## quartz (silica) (space group P3_221), arsenic–aluminum complex (As_Si–Al_Si), total magnetic moment 0 μB for q = 0 and 1 μB for q = -1
r2SCAN results
remark: one charge is never the lowest (negative U); from an extrapolated curve; such values missed their lab check
reorganization energy in charge state -1, from the optimized geometry of charge state 0: 2.91 eV
HR factor, q = -1, starting at the q = 0 geometry: 75

## silicon-I, platinum–indium complex (Pt_Si–In_Si), total magnetic moment 0 μB for q = +1 and 1 μB for q = 0
HSE06 results
remark: such values missed their lab check
reorganization energy in charge state +1, from the optimized geometry of charge state 0: 0.14 eV
HR factor, q = +1, starting at the q = 0 geometry: 12
effective phonon energy at charge +1, +1/0 configuration coordinate: 11 meV
reorganization energy in charge state 0, from the optimized geometry of charge state +1: 0.15 eV
HR factor, q = 0, starting at the q = +1 geometry: 14
effective phonon energy at charge 0, +1/0 configuration coordinate: 11 meV

## 4H-SiC (space group P63mc), Cl on C's site next to interstitial F, on the hexagonal site of C, net spin 0 μB at charge 0 and 1 μB at charge -1, in a metastable form at charge 0
DD-r2SCAN results
remark: a lower electronic state was found; such values missed their lab check
reorganization energy in charge state 0, from the optimized geometry of charge state -1: 0.63 eV
HR factor, q = 0, starting at the q = -1 geometry: 12
effective phonon energy at charge 0, 0/-1 configuration coordinate: 47 meV
reorganization energy in charge state -1, from the optimized geometry of charge state 0: 0.54 eV
HR factor, q = -1, starting at the q = 0 geometry: 11
effective phonon energy at charge -1, 0/-1 configuration coordinate: 44 meV

## β-silicon nitride, vacancy–carbon complex (V_N–C_N), 3-fold Si-coordinated N site (mean distance 1.73 Å) and 3-fold Si-coordinated N site (mean distance 1.74 Å), total magnetic moment 1 μB for q = -1 and 0 μB for q = -2, metastable configuration for q = -2
HSE06 results
remark: the pair isn't bound at some charges; such values missed their lab check
reorganization energy in charge state -1, from the optimized geometry of charge state -2: 1.08 eV
HR factor, q = -1, starting at the q = -2 geometry: 26
effective phonon energy at charge -1, -1/-2 configuration coordinate: 36 meV
reorganization energy in charge state -2, from the optimized geometry of charge state -1: 1.07 eV
HR factor, q = -2, starting at the q = -1 geometry: 23
effective phonon energy at charge -2, -1/-2 configuration coordinate: 41 meV

## wurtzite beryllium oxide, fluorine substitutional on oxygen (F_O), spin-polarized, total moment 1 μB at charge state -2 and 0 μB at charge state -3, not the lowest-energy structure but a metastable one at charge state -3
HSE06 results
remark: one charge is never the lowest (negative U); such values missed their lab check
reorganization energy in charge state -2, from the optimized geometry of charge state -3: 1.66 eV
HR factor, q = -2, starting at the q = -3 geometry: 31
effective phonon energy at charge -2, -2/-3 configuration coordinate: 45 meV
reorganization energy in charge state -3, from the optimized geometry of charge state -2: 1.94 eV
HR factor, q = -3, starting at the q = -2 geometry: 33
effective phonon energy at charge -3, -2/-3 configuration coordinate: 52 meV

## rutile SnO2 (space group P42/mnm), Y on Sn's site, net spin 2 μB at charge +1 and 1 μB at charge 0
HSE06 results
remark: from an extrapolated curve; such values missed their lab check
reorganization energy in charge state +1, from the optimized geometry of charge state 0: 1.11 eV
HR factor, q = +1, starting at the q = 0 geometry: 38

## wurtzite gallium nitride, vacancy–manganese complex (V_N–Mn_Ga), total magnetic moment 5 μB for q = 0 and 4 μB for q = -1
DD-r2SCAN results
remark: such values missed their lab check
reorganization energy in charge state 0, from the optimized geometry of charge state -1: 0.74 eV
HR factor, q = 0, starting at the q = -1 geometry: 26
effective phonon energy at charge 0, 0/-1 configuration coordinate: 24 meV
reorganization energy in charge state -1, from the optimized geometry of charge state 0: 0.72 eV
HR factor, q = -1, starting at the q = 0 geometry: 24
effective phonon energy at charge -1, 0/-1 configuration coordinate: 26 meV

## B1 magnesium oxide, osmium substitutional on magnesium (Os_Mg), total magnetic moment 1 μB for q = +1 and 0 μB for q = 0
r2SCAN results
remark: such values missed their lab check
reorganization energy in charge state +1, from the optimized geometry of charge state 0: 1.12 eV
HR factor, q = +1, starting at the q = 0 geometry: 14
effective phonon energy at charge +1, +1/0 configuration coordinate: 77 meV
reorganization energy in charge state 0, from the optimized geometry of charge state +1: 1.17 eV
HR factor, q = 0, starting at the q = +1 geometry: 15
effective phonon energy at charge 0, +1/0 configuration coordinate: 76 meV

## baddeleyite-type hafnium oxide, hydrogen–titanium complex (H_i–Ti_Hf), total magnetic moment 1 μB for q = -2 and 2 μB for q = -3
r2SCAN results
remark: the pair isn't bound at some charges; one charge would lose its carrier to a band; such values missed their lab check
reorganization energy in charge state -2, from the optimized geometry of charge state -3: 0.81 eV
HR factor, q = -2, starting at the q = -3 geometry: 15
effective phonon energy at charge -2, -2/-3 configuration coordinate: 45 meV
effective phonon energy at charge -3, -2/-3 configuration coordinate: 39 meV

## wurtzite aluminum nitride (space group P6_3mc), native nitrogen interstitial (N_i), total magnetic moment 0 μB for q = +3 and 1 μB for q = +2
HSE06 results
remark: such values missed their lab check
reorganization energy in charge state +3, from the optimized geometry of charge state +2: 1.12 eV
HR factor, q = +3, starting at the q = +2 geometry: 15
effective phonon energy at charge +3, +3/+2 configuration coordinate: 72 meV
reorganization energy in charge state +2, from the optimized geometry of charge state +3: 1.71 eV
HR factor, q = +2, starting at the q = +3 geometry: 19
effective phonon energy at charge +2, +3/+2 configuration coordinate: 87 meV

## HfSiO4 (space group I41/amd), N on O's site, net spin 1 μB at charge +4 and 2 μB at charge +3
HISS results
remark: it has rearranged away from the named sites; the same atoms are lower as another defect; one charge is never the lowest (negative U); the spin is unsure; from an extrapolated curve; such values missed their lab check
reorganization energy in charge state +4, from the optimized geometry of charge state +3: 4.59 eV

## HfZrO4 (space group Pc), vacancy of O next to interstitial H, on the O site with 1 Hf + 2 Zr neighbours at a mean 2.11 Å, net spin 0 μB at charge +1 and 1 μB at charge 0
HISS results
remark: one charge is never the lowest (negative U); such values missed their lab check
reorganization energy in charge state +1, from the optimized geometry of charge state 0: 1.05 eV
HR factor, q = +1, starting at the q = 0 geometry: 23
effective phonon energy at charge +1, +1/0 configuration coordinate: 39 meV
reorganization energy in charge state 0, from the optimized geometry of charge state +1: 0.89 eV
HR factor, q = 0, starting at the q = +1 geometry: 21
effective phonon energy at charge 0, +1/0 configuration coordinate: 35 meV

## zinc-blende gallium arsenide, vacancy–oxygen complex (V_As–O_As), spin-polarized, total moment 1 μB at charge state +1 and 0 μB at charge state 0, not the lowest-energy structure but a metastable one at charge state +1
DD-r2SCAN results
remark: one charge is never the lowest (negative U); such values missed their lab check
reorganization energy in charge state 0, from the optimized geometry of charge state +1: 0.33 eV

## fluorite calcium fluoride, lanthanum substitutional on calcium (La_Ca), spin-polarized, total moment 1 μB at charge state 0 and 0 μB at charge state -1, not the lowest-energy structure but a metastable one at charge state -1
DD-r2SCAN results
remark: a lower electronic state was found; such values missed their lab check
reorganization energy in charge state 0, from the optimized geometry of charge state -1: 1.46 eV
HR factor, q = 0, starting at the q = -1 geometry: 35
effective phonon energy at charge 0, 0/-1 configuration coordinate: 35 meV
reorganization energy in charge state -1, from the optimized geometry of charge state 0: 1.31 eV
HR factor, q = -1, starting at the q = 0 geometry: 30
effective phonon energy at charge -1, 0/-1 configuration coordinate: 37 meV

## CuAu-type In0.5Ga0.5As, palladium substitutional on gallium (Pd_Ga), total magnetic moment 0 μB for q = +1 and 1 μB for q = 0
r2SCAN results
remark: such values missed their lab check
reorganization energy in charge state +1, from the optimized geometry of charge state 0: 0.04 eV
HR factor, q = +1, starting at the q = 0 geometry: 2.3
effective phonon energy at charge +1, +1/0 configuration coordinate: 12 meV
reorganization energy in charge state 0, from the optimized geometry of charge state +1: 0.04 eV
HR factor, q = 0, starting at the q = +1 geometry: 2.4
effective phonon energy at charge 0, +1/0 configuration coordinate: 13 meV

## diamond-cubic germanium (space group Fd-3m), antimony–phosphorus complex (Sb_Ge–P_Ge), total magnetic moment 1 μB for q = +1 and 0 μB for q = 0
HSE06 results
remark: one charge is never the lowest (negative U); it has rearranged away from the named sites; the pair isn't bound at some charges; from an extrapolated curve; such values missed their lab check
reorganization energy in charge state +1, from the optimized geometry of charge state 0: 0.74 eV
reorganization energy in charge state 0, from the optimized geometry of charge state +1: 0.51 eV

## monoclinic zirconia (space group P2_1/c), bismuth substitutional on zirconium (Bi_Zr), total magnetic moment 0 μB for q = +1 and 1 μB for q = 0
HSE06 results
remark: one charge is never the lowest (negative U); such values missed their lab check
reorganization energy in charge state +1, from the optimized geometry of charge state 0: 1.03 eV
HR factor, q = +1, starting at the q = 0 geometry: 17
effective phonon energy at charge +1, +1/0 configuration coordinate: 56 meV
reorganization energy in charge state 0, from the optimized geometry of charge state +1: 1.13 eV
HR factor, q = 0, starting at the q = +1 geometry: 19
effective phonon energy at charge 0, +1/0 configuration coordinate: 54 meV

## zircon (ZrSiO4), silicon vacancy (V_Si), spin-polarized, total moment 0 μB at charge state -2 and 1 μB at charge state -3, not the lowest-energy structure but a metastable one at charge state -2
DD-r2SCAN results
remark: one charge is never the lowest (negative U); a lower electronic state was found; such values missed their lab check
reorganization energy in charge state -2, from the optimized geometry of charge state -3: 2.63 eV
reorganization energy in charge state -3, from the optimized geometry of charge state -2: 5.02 eV

## rutile GeO2 (space group P42/mnm), N on O's site, net spin 0 μB at charge +5 and 1 μB at charge +4, in a metastable form at charge +4
r2SCAN results
remark: it has rearranged away from the named sites; the same atoms are lower as another defect; an unsure charge correction; from an extrapolated curve; such values missed their lab check
reorganization energy in charge state +4, from the optimized geometry of charge state +5: 0.99 eV
HR factor, q = +4, starting at the q = +5 geometry: 21

## alpha-Al2O3 (space group R-3c), As on O's site, net spin 0 μB at charge +3 and 1 μB at charge +2, in a metastable form at charge +2
HISS results
remark: it has rearranged away from the named sites; one charge is never the lowest (negative U); such values missed their lab check
reorganization energy in charge state +3, from the optimized geometry of charge state +2: 2.09 eV
HR factor, q = +3, starting at the q = +2 geometry: 50
effective phonon energy at charge +3, +3/+2 configuration coordinate: 37 meV
reorganization energy in charge state +2, from the optimized geometry of charge state +3: 1.94 eV
HR factor, q = +2, starting at the q = +3 geometry: 53
effective phonon energy at charge +2, +3/+2 configuration coordinate: 32 meV

## β-gallium oxide (space group C2/m), antimony substitutional on gallium (Sb_Ga), Ga sublattice position coordinated by 6 O atoms, mean separation 2.00 Å, total spin magnetization 1 μB (charge state +1), 0 μB (charge state 0)
DD-r2SCAN results
remark: one charge is never the lowest (negative U); such values missed their lab check
reorganization energy in charge state +1, from the optimized geometry of charge state 0: 1.33 eV
HR factor, q = +1, starting at the q = 0 geometry: 31
effective phonon energy at charge +1, +1/0 configuration coordinate: 38 meV
reorganization energy in charge state 0, from the optimized geometry of charge state +1: 1.21 eV
HR factor, q = 0, starting at the q = +1 geometry: 27
effective phonon energy at charge 0, +1/0 configuration coordinate: 38 meV

## bixbyite indium oxide, oxygen–indium divacancy (V_O–V_In), In sublattice position coordinated by 6 O atoms, mean separation 2.19 Å, total spin magnetization 1 μB (charge state 0), 0 μB (charge state -1)
r2SCAN results
remark: one charge is never the lowest (negative U); such values missed their lab check
reorganization energy in charge state 0, from the optimized geometry of charge state -1: 0.52 eV
HR factor, q = 0, starting at the q = -1 geometry: 16
effective phonon energy at charge 0, 0/-1 configuration coordinate: 23 meV
reorganization energy in charge state -1, from the optimized geometry of charge state 0: 0.88 eV
HR factor, q = -1, starting at the q = 0 geometry: 25
effective phonon energy at charge -1, 0/-1 configuration coordinate: 30 meV

## Si2N2O (space group Cmc21), Ti on Si's site, net spin 1 μB at charge -1 and 2 μB at charge -2
r2SCAN results
remark: one charge is never the lowest (negative U); the spin is unsure; one charge would lose its carrier to a band; from an extrapolated curve; such values missed their lab check
reorganization energy in charge state -2, from the optimized geometry of charge state -1: 0.74 eV
HR factor, q = -2, starting at the q = -1 geometry: 14

## diamond (carbon), substitutional Mn, net spin 1 μB at charge 0 and 0 μB at charge -1
HISS results
remark: such values missed their lab check
reorganization energy in charge state 0, from the optimized geometry of charge state -1: 0.03 eV
HR factor, q = 0, starting at the q = -1 geometry: 0.30
effective phonon energy at charge 0, 0/-1 configuration coordinate: 95 meV
reorganization energy in charge state -1, from the optimized geometry of charge state 0: 0.03 eV
HR factor, q = -1, starting at the q = 0 geometry: 0.31
effective phonon energy at charge -1, 0/-1 configuration coordinate: 97 meV

## rutile titanium dioxide, gold substitutional on titanium (Au_Ti), total magnetic moment 0 μB for q = +1 and 1 μB for q = 0
DD-r2SCAN results
remark: one charge is never the lowest (negative U); depends on the cell's size; a lower state was found; such values missed their lab check
reorganization energy in charge state +1, from the optimized geometry of charge state 0: 1.02 eV
HR factor, q = +1, starting at the q = 0 geometry: 22
effective phonon energy at charge +1, +1/0 configuration coordinate: 41 meV
reorganization energy in charge state 0, from the optimized geometry of charge state +1: 1.02 eV
HR factor, q = 0, starting at the q = +1 geometry: 22
effective phonon energy at charge 0, +1/0 configuration coordinate: 40 meV

## Al8SbAs7 (space group F-43m), Cl on Sb's site, an ordered alloy
HSE06 results
remark: a charge may not be stable; unreliable, as a larger cell changes the relaxation energy greatly
reorganization energy for hole capture by the q = +1 defect: 0.37 eV
mean phonon energy ħω for hole capture at q = +1: 28 meV

## wurtzite ZnO (space group P63mc), Si on Zn's site next to a vacancy of O, net spin 1 μB at charge +3 and 0 μB at charge +2
DD-r2SCAN results
remark: one charge is never the lowest (negative U); the pair isn't bound at some charges; such values missed their lab check
reorganization energy in charge state +3, from the optimized geometry of charge state +2: 1.12 eV
HR factor, q = +3, starting at the q = +2 geometry: 60
effective phonon energy at charge +3, +3/+2 configuration coordinate: 16 meV
reorganization energy in charge state +2, from the optimized geometry of charge state +3: 0.99 eV
HR factor, q = +2, starting at the q = +3 geometry: 39
effective phonon energy at charge +2, +3/+2 configuration coordinate: 22 meV

## zinc-blende gallium phosphide (space group F-43m), copper substitutional on gallium (Cu_Ga), total magnetic moment 1 μB for q = -1 and 0 μB for q = -2
HISS results
remark: such values missed their lab check
reorganization energy in charge state -1, from the optimized geometry of charge state -2: 0.15 eV
HR factor, q = -1, starting at the q = -2 geometry: 7.0
effective phonon energy at charge -1, -1/-2 configuration coordinate: 19 meV
reorganization energy in charge state -2, from the optimized geometry of charge state -1: 0.15 eV
HR factor, q = -2, starting at the q = -1 geometry: 7.0
effective phonon energy at charge -2, -1/-2 configuration coordinate: 20 meV

## BN (space group F-43m), interstitial N, net spin 1 μB at charge 0 and 0 μB at charge -1
HSE06 results
remark: such values missed their lab check
reorganization energy in charge state 0, from the optimized geometry of charge state -1: 0.68 eV
HR factor, q = 0, starting at the q = -1 geometry: 5.9
effective phonon energy at charge 0, 0/-1 configuration coordinate: 107 meV
reorganization energy in charge state -1, from the optimized geometry of charge state 0: 0.72 eV
HR factor, q = -1, starting at the q = 0 geometry: 6.1
effective phonon energy at charge -1, 0/-1 configuration coordinate: 109 meV

## zinc-blende ZnS, phosphorus substitutional on sulfur (P_S), total magnetic moment 1 μB for q = +2 and 0 μB for q = +1
DD-r2SCAN results
remark: one charge is never the lowest (negative U); from an extrapolated curve; such values missed their lab check
reorganization energy in charge state +2, from the optimized geometry of charge state +1: 0.58 eV
HR factor, q = +2, starting at the q = +1 geometry: 38

## zinc-blende indium phosphide, arsenic substitutional on indium (As_In), total magnetic moment 0 μB for q = +2 and 1 μB for q = +1
HSE06 results
remark: such values missed their lab check
reorganization energy in charge state +2, from the optimized geometry of charge state +1: 0.26 eV
HR factor, q = +2, starting at the q = +1 geometry: 10
effective phonon energy at charge +2, +2/+1 configuration coordinate: 25 meV
reorganization energy in charge state +1, from the optimized geometry of charge state +2: 0.27 eV
HR factor, q = +1, starting at the q = +2 geometry: 11
effective phonon energy at charge +1, +2/+1 configuration coordinate: 24 meV

## A-lanthanum oxide, germanium substitutional on lanthanum (Ge_La), total magnetic moment 0 μB for q = +1 and 1 μB for q = 0
HSE06 results
remark: one charge is never the lowest (negative U); such values missed their lab check
reorganization energy in charge state +1, from the optimized geometry of charge state 0: 2.01 eV
HR factor, q = +1, starting at the q = 0 geometry: 59
effective phonon energy at charge +1, +1/0 configuration coordinate: 32 meV
effective phonon energy at charge 0, +1/0 configuration coordinate: 31 meV